DFT results

compound & case & theory & remark & ⁷¹Ga QCC (C_Q) [MHz] \\
\hline
amorphous InGaZnO4 of low density (5.24 g/cm³) & Ga atom (bonded to 5 O; 3.05 Å from the defect) at interstitial H (charge -1; as a hydroxyl; nearest metals Ga at 2.4 Å, Zn at 2.8 Å, In at 2.9 Å, Ga at 3.0 Å and Ga at 3.2 Å) & LAK on r²SCAN geometries & such values missed their lab check; a learned potential made the glass; it may ionize in a larger cell; metals trap two of the electrons, and in HSE06 such forms are almost never as stable as charge +1; includes a lasting rearrangement of the glass; the sign means little, as η is near 1 & -15.3 \\